With DFT-HSE06, we obtain for MoAlO3 (P-31m) a computed least direct gap of 2.65 eV.
With r2SCAN+U, we obtain for V2BaO6 (C2) a computed least direct gap of 3.35 eV.
With DFT-HSE06, we obtain for SnTl2Te5 (I4/mcm) a computed least direct gap of 0.31 eV.
With DFT-r2SCAN, we obtain for LiLuTi2O6 (Pnma) a computed least direct gap of 3.45 eV.
With DFT-HSE06, we obtain for AlGaS3 (Cc) a computed least direct gap of 3.36 eV.
Calculations on Pt3Rb4S5 (Fmmm) with DFT-HSE06 yield a computed least direct gap of 2.03 eV.
With HSEsol, we obtain for Cd2AsP (P21/c) a computed least direct gap of 1.07 eV, a density of 6.25 g/cm³ and an energy above competing phases of 44 meV/atom.
Calculations on B2O3 (Ia-3) with DFT-HSE06 yield a computed least direct gap of 8.31 eV.
With DFT-HSE06, we obtain for KSbO5H4 (P4/m) a computed least direct gap of 4.70 eV.
With DFT-HSE06, we obtain for Be3SiSb2Te2 (P-4m2) a computed least direct gap of 1.56 eV and a computed band gap with spin-orbit coupling of 1.25 eV.
With DFT-HSE06, we obtain for Os2ThP2 (P3221) a computed least direct gap of 0.72 eV.
Calculations on V2Ti2Hf2O13 (Cmm2) with DFT-HSE06 yield a computed least direct gap of 3.22 eV.
Calculations on Pd2TlSe3 (P-3m1) with DFT-HSE06 yield a computed least direct gap of 0.45 eV.
With DFT-r2SCAN, we obtain for VTiMg3N5 (P21) a computed least direct gap of 2.89 eV.
Calculations on GaIn3S4 (Pm) with DFT-HSE06 yield a computed least direct gap of 2.57 eV.
With DFT-HSE06, we obtain for NF3 (P63mc) a computed least direct gap of 9.19 eV.